formula & symmetry & theory & compression modulus [GPa] \\
\hline
Lu2ScGa3O9 & P6_3cm & DFT-r2SCAN & 190 \\
Fe3Co2Rh3 & R-3m & DFT-r2SCAN & 211 \\
DyCuZnGa2 & I4mm & DFT-PBEsol & 97 \\
Ag4Bi2O5 & Pnna & r2SCAN+rVV10 & 55 \\